DFT results

a constant relaxation time in r²SCAN with spin-orbit coupling gives rhombohedral NdZnPO [R-3m] (temperature: 600, doping: 20) a Seebeck coefficient at 600 K and an electron concentration of 10²⁰ cm⁻³ in the constant relaxation time approximation of -294 μV K⁻¹ and a constant-relaxation-time thermoelectric power for 10²⁰ holes/cm³ at 600 K of 209 μV K⁻¹.
a calculation of effective masses (r²SCAN on HSE06's structure, without spin-orbit coupling) gives Zn2AlSbSe2 [Imm2] (remark: or more) a maximum eigenvalue of the hole effective-mass tensor of 50 mₑ.
r²SCAN, of the electrons alone, at long wavelengths gives rhombohedral BiSbTe3 [R3m] a double refraction of 1.248 and a refractive index n of 5.449.
r2SCAN gives monoclinic BaZnB2O5 [C2] a V/N of 13 Å³/atom.
PBEsol, harmonic predicts that rock salt silver(I,III) oxide has a lowest Γ-point optical phonon frequency (PBEsol, negative if imaginary) of 364 cm-1, a PBEsol maximum zone-center phonon frequency without the nonanalytic term of 364 cm-1, a PBEsol frequency of the softest cell-doubling mode (negative values denote imaginary modes) of -272 cm-1, a PBEsol frequency of the most unstable phonon mode (negative, or 0 if no mode is unstable) of -272 cm-1 and an upper edge of the PBEsol phonon spectrum of 382 cm-1.
r2SCAN gives tetragonal KCuBeCl4 [I-4] (remark: without LO-TO splitting) an ω_max(Γ) of 521 cm-1.
r2SCAN predicts that 2H-molybdenum ditelluride has an electron density-of-states effective mass of 1.76 mₑ, a m*_e along the lightest axis of 0.51 mₑ, an effective electron mass m_n* in the direction of largest mass of 0.55 mₑ, an energy separation to the next conduction band at the CBM of 0.76 eV, a hole density-of-states effective mass of 1.77 mₑ and a minimum eigenvalue of the hole effective-mass tensor of 1.07 mₑ.
r²SCAN+rVV10 predicts that Be2P2Se6 [R-3] has a minimum interband spacing to the next-higher band over near-edge electron states of 0.27 eV, a minimum splitting between the top two valence bands near the VBM of 0.47 eV and an average in-plane m_h* of 0.38 mₑ.
the learned potential PET-MAD, at its own relaxed structure and not DFT's predicts that monoclinic PbHgI4 [Cm] has a MLIP-relaxed volume of 44.18 Å³/atom, a formation energy of the structure optimised solely with a machine-learnt potential of -0.543 eV/atom and an energy above hull after MLIP-only relaxation of 29 meV/atom.
r²SCAN+rVV10 predicts that Na2PdP2O7 [P-1] has a net magnetic moment μ of 0.0 μB/atom.
r²SCAN+D4 predicts that rhombohedral ScSiTe3 [R-3] has a V/N of 31 Å³/atom.
r2SCAN gives rhombohedral potassium magnesium carbonate [R-3m] a static dielectric constant κ of 6.
PBE predicts that tetragonal KAg2NbS4 [I-42m] has a net magnetic moment μ of 0.0 μB/atom.
r2SCAN gives orthorhombic HfNiSi [Pnma] a shear modulus μ of 115 GPa and a Young's modulus E of 285 GPa.
r2SCAN gives cubic NaBaAlH6 [F-43m] a maximum electromechanical coupling coefficient k_t² of 2.6 %, a maximum longitudinal piezoelectric coefficient d_33 of 11.3 pC/N, a maximum longitudinal piezoelectric stress coefficient of 0.43 C/m2, a maximum effective transverse piezoelectric coefficient e31,f of 0.43 C/m2, a g_33,max of 88.8 mV m/N and a highest thin-film figure of merit for energy harvesting (e31,f²/ε) of 1.5 GPa.
r²SCAN+rVV10 predicts that Cs2VOF5 [Imm2] has a net magnetic moment μ of 0.0 μB/atom.
HSE06 gives rhombohedral Ag3AsI6 [R3] a calculated direct band gap of 2.38 eV.
r²SCAN+rVV10 predicts that tetragonal Lu2ZrSb2 [P4/nmm] has a V/N of 26 Å³/atom.
r²SCAN, Reuss's bound at 300 K predicts that orthorhombic Na3Tb(BO3)2 [P212121] has a Reuss bulk modulus K_R at 300 K (r2SCAN) of 59.9 GPa.
r2SCAN gives orthorhombic actinium iodide [Cmcm] an ε_∞ (r2SCAN) of 4.60.
r2SCAN predicts that rhombohedral CdHfF6 [R-3] has a clamped-ion dielectric permittivity ε(∞) of 2.11, a lowest zone-center optical phonon frequency of 70 cm-1 and a maximum zone-center phonon frequency with LO-TO splitting of 640 cm-1.
r2SCAN predicts that orthorhombic K3AuSn4 [Pmmn] has a ρ_calc of 4.51 g/cm3, an energy above the lowest-energy combination of other phases of -42 meV/atom and a cohesive energy (E_coh) of 2.76 eV/atom.
r2SCAN gives tetragonal Sr2ZnO2Cl2 [I4/mmm] an ε_∞ (r2SCAN) of 3.54.
r2SCAN predicts that cubic LiZrIn2 [Fm-3m] has a net magnetic moment μ of 0.0 μB/atom.
PBEsol gives triclinic CsHgSiTe3 [P-1] a net magnetic moment μ of 0.0 μB/atom.
r2SCAN predicts that cubic TaZn2 [Fd-3m] has a net magnetic moment μ of 0.0 μB/atom.
r2SCAN predicts that TiPdAu2 [Pmmn] has a ΔE_f of -0.5 eV/atom.
HSE06 predicts that hexagonal CaGa2P2 [P63/mmc] has a calculated direct band gap of 1.58 eV.
r2SCAN gives LiZn5 [Cmmm] a ΔE_f of -0.1 eV/atom.
PBEsol, quasi-harmonic to first order gives shandite-type Pd3Tl2S2 an average linear thermal expansion coefficient at 300 K (PBEsol) of 19.0 ppm/K and a PBEsol Grüneisen parameter γ at 300 K of 1.87.
r²SCAN+D4 gives trigonal bismuth sulfobromide [P3m1] an electron density-of-states effective mass of 0.76 mₑ, a minimum interband spacing to the next-higher band over near-edge electron states of 1.12 eV, a m*_e along the lightest axis of 0.39 mₑ, an effective electron mass m_n* in the direction of largest mass of 3.34 mₑ, an energy separation to the next conduction band at the CBM of 1.19 eV and a hole density-of-states effective mass of 6.05 mₑ.
PBEsol with the coupling to phonons gives tetragonal Rb3Nb2O6 [I4/mmm] a linear specific heat coefficient of 6.75 mJ/(mol K²).